When CsRbPdC2 (P3m1) is calculated with MACE-MPA-0 (machine-learned potential), the mean atomic volume is 27.5 Å3/atom.

When ordered Ga0.25In0.75P0.75As0.25 (Pm) is calculated with SCAN+rVV10, the mean atomic volume is 24.6 Å3/atom.

When Ti2MoPd (P4/mmm) is calculated with DFT-r2SCAN, the mean atomic volume is 15.6 Å3/atom.

When Hf3VO8 (P-4m2) is calculated with DFT-r2SCAN, the mean atomic volume is 10.5 Å3/atom.